First-principles data

Formula, System, Theory, Remark, log10 of the rate constant for non-dissociative desorption in s⁻¹ at 150 °C, log10 of the rate constant for non-dissociative desorption in s⁻¹ at 250 °C, log10 of the rate constant for non-dissociative desorption in s⁻¹ at 350 °C, log10 of the rate constant for non-dissociative desorption in s⁻¹ at 450 °C
O-terminated TiN(111) with 1 ML O on the sites of the next N layer and H on 1/3 of the O atoms, "full inhibitor layer of butylphosphonic acid (bound by BuPO3H2 → BuPO3H2*), in-plane cell area 1.62 nm², areal density of 4.9 molecules/nm²", transition-state theory on rev-vdW-DF2//r²SCAN+rVV10, r2SCAN+rVV10 missed its lab check on layers' densities and losses, 3.6, 6.7, 8.8, 10.3